Calculations on the gas-phase reaction Sr(tfac)2 → Sr(tfac) + tfac (tfac: trifluoroacetylacetonato) with PBE0-D3(BJ) yield a Sr-O distance to the leaving ligand in the reactant of 2.382 Å, a total Wiberg-Mayer bond order to the leaving ligand of 0.27, a Bader charge on the leaving ligand in the reactant of -0.86 e and an electronic dissociation energy to unrelaxed fragments of 553 kJ/mol.